Formula; Space group; Functional; Remark; top zone-centre optical mode [1/cm]
Ti2NAs; R3m; DFT-PBEsol; without LO-TO splitting; 554